Compound & Space group & Case & Functional & Remark & Substitution energy [eV] \\
\hline
Mo3Ni & Pm-3n & Pd substituting for Ni, 1 in 8 & GGA-PBEsol & - & 0.17 \\
Mg2GeO4 & Fd-3m & B substituting for Ge, 1 in 8 & MS-B86bl & doubtful: it includes the strain energy of another functional's geometry & 2.59 \\
triclinic HgAl$_2$SeTe$_3$ & P1 & S replacing Se ($\mathrm{S_{Se}}$), substituted fraction x = 1/5 & r²SCAN+rVV10 & doubtful: it includes the strain energy of another functional's geometry & -0.32 \\
MnPd6Bi & P4/mmm & Ni substituting for Pd (next to 2 Bi, 2 Mn and 8 Pd), 1 in 24 & r²SCAN+rVV10 & doubtful: it includes the strain energy of another functional's geometry & 0.64 \\
monoclinic Sc$_5$GaN$_6$ & C2/m & Pb replacing Sc ($\mathrm{Pb_{Sc}}$) (site 2 of 3), substituted fraction x = 1/15 & HSE & doubtful: it includes the strain energy of another functional's geometry & 8.23 \\
triclinic Ti$_2$NbMoSe$_8$ & P1 & Bi replacing Se ($\mathrm{Bi_{Se}}$) (site 1 of 4), substituted fraction x = 1/32 & rVV10 & - & 1.72 \\
LiFeW2O8 & C2/c, #15 & Ti_{Fe}, 1 out of 4 & r²SCAN & not the ground state; doubtful: two programs disagree under PBEsol & -4.72 \\
monoclinic Y$_2$CuTe & P2$_1$/m & Li replacing Cu ($\mathrm{Li_{Cu}}$), substituted fraction x = 1/8 & HSE & doubtful: it includes the strain energy of another functional's geometry & 0.66 \\
4Hb-TaSe2 & P63/mmc & Pd substituting for Ta (site 2 of 2), 1 in 12 & HSE06+D3(BJ) & - & 3.04 \\
rhombohedral Sc$_4$Ir$_2$PdZn & R$\bar{3}$m & Ag replacing Zn ($\mathrm{Ag_{Zn}}$), substituted fraction x = 1/4 & r²SCAN+SOC & doubtful & 0.30 \\
monoclinic ThTl$_2$Au$_2$Te$_4$ & C2/m & Cd replacing Tl ($\mathrm{Cd_{Tl}}$), substituted fraction x = 1/8 & HSE & doubtful: it includes the strain energy of another functional's geometry & 1.10 \\
CaNi3CuB & P6/mmm, #191 & Au_{Cu}, 1 out of 6 & PET-OMat-S (machine-learned potential) & - & -0.52 \\
orthorhombic In$_4$Ga$_4$As$_5$Sb$_3$ & Amm2 & Te replacing Sb ($\mathrm{Te_{Sb}}$) (site 2 of 2), substituted fraction x = 1/6 & GGA-PBEsol & doubtful & -0.06 \\
triclinic Ag$_2$AlAsS$_4$ & P1 & Zn replacing As ($\mathrm{Zn_{As}}$), substituted fraction x = 1/4 & DFT-LDA & doubtful: it includes the strain energy of another functional's geometry & -1.18 \\
hexagonal BeLa$_3$LuS$_7$ & P6$_3$ & Br replacing S ($\mathrm{Br_{S}}$) (site 1 of 3), substituted fraction x = 1/14 & r²SCAN & - & 0.66 \\
trigonal Cd$_7$HgS$_6$Te$_2$ & P3m1 & P replacing S ($\mathrm{P_{S}}$) (site 1 of 6), substituted fraction x = 1/18 & r²SCAN & - & 2.25 \\
orthorhombic Rb$_2$CdPb & Cmcm & Bi replacing Pb ($\mathrm{Bi_{Pb}}$), substituted fraction x = 1/8 & HSE & doubtful & -0.59 \\
hexagonal Ti$_4$AuZnC$_2$ & P$\bar{6}$m2 & Al replacing Zn ($\mathrm{Al_{Zn}}$), substituted fraction x = 1/4 & r²SCAN+SOC & - & -0.62 \\
trigonal ScHf$_3$Al$_8$ & P3m1 & Pb replacing Al ($\mathrm{Pb_{Al}}$) (site 3 of 4), substituted fraction x = 1/24 & HSE & - & 1.88 \\
Ta$_2$GaC MAX phase & P6$_3$/mmc & Cr replacing Ta ($\mathrm{Cr_{Ta}}$), substituted fraction x = 1/16 & r²SCAN & - & 1.50 \\
monoclinic Ni$_6$In$_2$SnSb & P2 & Pb replacing In ($\mathrm{Pb_{In}}$) (site 2 of 2), substituted fraction x = 1/6 & HSE & - & 0.31 \\
Ba2AuSb & P4/mmm & La substituting for Ba, 1 in 16 & GGA-PBEsol & - & -0.17 \\
orthorhombic Sr$_2$MgPd$_3$Ge$_4$ & C222 & La replacing Sr ($\mathrm{La_{Sr}}$), substituted fraction x = 1/6 & r²SCAN & - & -0.93 \\
trigonal K$_2$Pb$_2$AsSb & P3m1 & Bi replacing Sb ($\mathrm{Bi_{Sb}}$), substituted fraction x = 1/4 & r²SCAN & - & 0.26 \\
FeSi-type cobalt monosilicide & - & Nb replacing Si ($\mathrm{Nb_{Si}}$), substituted fraction x = 1/16 & PET-MAD-S 1.6 (machine-learned potential) & - & 1.70 \\
beta-Al2TiO5 & Cmcm & Se substituting for O (next to 2 Al and 1 Ti), 1 in 30 & GGA-PBEsol & - & 5.83 \\
rhombohedral Ni$_2$AgSn$_4$ & R$\bar{3}$m & Cu replacing Ni ($\mathrm{Cu_{Ni}}$), substituted fraction x = 1/8 & PET-OMat-S (machine-learned potential) & - & 0.61 \\
monoclinic AgBiF$_5$ & C2/c & Au replacing Ag ($\mathrm{Au_{Ag}}$), substituted fraction x = 1/4 & GGA-PBEsol & - & 0.61 \\
CsCl-type RhIn & Pm$\bar{3}$m & Si replacing Rh ($\mathrm{Si_{Rh}}$), substituted fraction x = 1/16 & WC & doubtful: it includes the strain energy of another functional's geometry & 2.42 \\
triclinic Mg$_2$Hg$_3$Zn$_2$Te$_7$ & P1 & In replacing Zn ($\mathrm{In_{Zn}}$) (site 1 of 2), substituted fraction x = 1/4 & GGA-PBEsol & doubtful & 0.73 \\
tetragonal In$_3$S$_4$ & I4$_1$/amd & Ga replacing In ($\mathrm{Ga_{In}}$) (6-fold site), substituted fraction x = 1/12 & GGA-PBEsol & - & 0.02 \\
monoclinic Ta$_2$Nb$_2$RuCo$_7$ & C2/m & Au replacing Co ($\mathrm{Au_{Co}}$) (site 3 of 4), substituted fraction x = 1/21 & GGA-PBEsol & - & 0.98 \\